Calculated properties

Task: estimate the DFT (LDA) result for rhombohedral AlLa2O6Sc (space group R-3, No. 148).
Answer: mean electronic relative permittivity 4.983, long-wavelength refractive index (mean over directions) 2.232 and birefringence (extraordinary less ordinary index) -0.069

Q: What does DFT-PBEsol give for rhombohedral CHf2N (space group R-3m, No. 166) (-0.5% biaxial strain in the (0001) plane ({111} of the parent cubic lattice))?
A: The density of states within about 0.4 eV of the Fermi level is 0.230 states/eV per atom.